PBEsol run on Hf4TaW3Si4 (I-42m), biaxial ε_∥ = -1.5%, (001) plane finished: calculated energy band gap = 0.0 eV